DFT results

Compound & Symmetry & Method & Result \\
\hline
rhombohedral InGa$_{2}$Al$_{3}$SbP$_{5}$ & R3, rhombohedral & HSE12s & calculated band gap E$_{g}$ 1.98 eV \\
Zr2FePtAs2 & I-42d & GGA-PBEsol & volume 17.7 Å³ per atom \\